First-principles data

Formula & Method & Maximum local magnetic moment [Bohr magnetons] & Magnetisation μ_0M [T] & E(lowest non-FM order) − E(FM) [meV per magnetic atom] \\
\hline
perovskite CrPuO3 & r2SCAN+U & 4.40 & 0.00 & -46 \\